Calculated properties

Within DFT-r2SCAN, Nb3VMn8 in P1 is found to have an incompressibility of 102 GPa.
Within DFT-r2SCAN, Sc₄Pt₃Al₁₆ in P4/mmm (remark: metallic, and in good metals electrons carry most of the heat) is found to have a B/G ratio of 1.87, a speed of longitudinal sound waves of 6.12 km/s, a transverse speed of sound of 3.42 km/s, an average acoustic velocity of 3.81 km/s, a Debye temperature of 438 K and an amorphous limit of the lattice thermal conductivity of 1.1 W m⁻¹ K⁻¹.